{"formula": "TiGeO4", "sg": "I41/amd, no. 141", "xc": "MACE-MPA-0 (machine-learned potential)", "volume [Å³/atom]": 10.8}
{"formula": "Sc4Au2TlCd", "sg": "P4/mmm, no. 123", "case": "1/1 SL", "xc": "DFT-HSE06", "volume [Å³/atom]": 21.0}
{"formula": "In2N", "sg": "P63mc, no. 186", "xc": "DFT-PBEsol", "volume [Å³/atom]": 17.0}
{"formula": "CrMoO4", "sg": "R3m", "case": "1 + 1 superlattice", "xc": "rev-vdW-DF2", "volume [Å³/atom]": 10.6}
{"formula": "Mg4ZnHgAs4", "sg": "P3m1, no. 156", "case": "2/2 SL", "xc": "DFT-PBEsol", "volume [Å³/atom]": 20.6}
{"formula": "W4B3C3", "sg": "Amm2, no. 38", "case": "1/1 SL", "xc": "DFT-r2SCAN", "remark": "doubtful: the cells may differ in a second way, such as a distortion that only some of them made, so their differences needn't come from the stated change", "volume [Å³/atom]": 11.3}
{"formula": "ordered Zr0.5Ti0.5Ir3", "sg": "Fm-3m, no. 225", "case": "1/1 SL", "xc": "DFT-PBEsol", "volume [Å³/atom]": 14.7}
{"formula": "Pt3Mg2In", "sg": "P4/mmm", "xc": "DFT-HSE06", "volume [Å³/atom]": 16.3}